- Al2GaIn2Sb5 (R3m): PET-OMat-S (machine-learned potential) bulk modulus B0 42 GPa
- Al4Ga4N2As5P (Cm): MACE-MPA-0 (machine-learned potential) bulk modulus B0 76 GPa
- PdNiSi2 (Pmn21): DFT-PBEsol bulk modulus B0 176 GPa
- AlGa3In2N6 (P3m1): GFN1-xTB (tight binding) bulk modulus B0 90 GPa
- InGa4As4Sb (R3m): DFT-PBEsol bulk modulus B0 61 GPa
- Al4N3F3 (C2): DFT-PBEsol bulk modulus B0 162 GPa
- L12 AuPd3: DFT-PBEsol bulk modulus B0 198 GPa
- GaBP2 (P-4m2): DFT-PBEsol bulk modulus B0 117 GPa
- MnCoKAs2 (I-4m2): PET-OMat-S (machine-learned potential) bulk modulus B0 37 GPa
- Sc3In2N5 (R-3m): SevenNet-0 (machine-learned potential) bulk modulus B0 172 GPa
- Zn6Eu3AsP5 (P31m): MACE-MPA-0 (machine-learned potential) bulk modulus B0 65 GPa
- Ge3Sn3N8 (R-3m): DFT-PBE bulk modulus B0 180 GPa
- NiCo3Fe4 (P4/mmm): EAM (force field) bulk modulus B0 171 GPa
- Ta2LiNaO6 (R3): MACE-MPA-0 (machine-learned potential) bulk modulus B0 71 GPa
- Pd3Pt3GeSi2 (Amm2): PET-MAD-S 1.6 (machine-learned potential) bulk modulus B0 128 GPa
- Zn5S3SeTe (Imm2): PET-MAD-S 1.6+D3(BJ) (machine-learned potential) bulk modulus B0 68 GPa